DFT results

With LAK on r2SCAN geometries, we obtain for an In atom (neighbours O at 2.13, 2.24, 2.27, 2.28 and 2.43 Å; nearest metal Ga at 2.98 Å; 2.12 Å from the defect) with the most spin in its sphere at an O vacancy (charge +1; the missing O was bonded to 1 In, 1 Ga and 1 Zn; nearest metals Ga at 1.8 Å, In at 2.1 Å, Zn at 2.7 Å, Zn at 3.0 Å and Ga at 3.4 Å) in amorphous InGaZnO4 (remark: not checked against measurements; a learned potential made the glass; the isotropic part lacks core polarization; this form is never the stable one in HSE06) an isotropic hyperfine parameter a for In-115 of 2422 MHz, a smallest-magnitude principal value of the ¹¹⁵In hyperfine tensor of 2349 MHz, a principal hyperfine parameter A_ii of ¹¹⁵In (second largest in magnitude) of 2354 MHz and a largest-magnitude eigenvalue of the In-115 hyperfine matrix of 2562 MHz.